First-principles data

When atomic F adsorbed on Ge(100)-(2×1), with one H on each dimer atom (coverage 0.78 per nm²) is calculated with r2SCAN+rVV10 (remark: a bond of the surface opens), the shortest bond from adsorbate F to surface Ge is 1.78 Å.